First-principles data

1. FE Hf0.5Zr0.5O2(001) (Pca2_1) between Si-terminated CoSi2(001) plates with no voltage across them, 8 cation planes thick, ordered alloy, fluorite-type CoSi2 strained to fit the film, abrupt single-domain model, polarization counted from cubic fluorite, with 1 O added for each outermost cation at its top interface, polarized away from the top interface, at the interface that the polarization points toward: r2SCAN+rVV10 (remark: not checked against measurements; the electrode is strained by up to 5.1%) areal density of contacts from the film's O to the electrode's Si 7.6 per nm², shortest length of contacts from the film's O to the electrode's Si 1.73 Å, mean length of contacts from the film's O to the electrode's Si 1.73 Å, areal density of contacts from the film's Hf to the electrode's Si 15.1 per nm², shortest length of contacts from the film's Hf to the electrode's Si 2.82 Å, mean length of contacts from the film's Hf to the electrode's Si 2.96 Å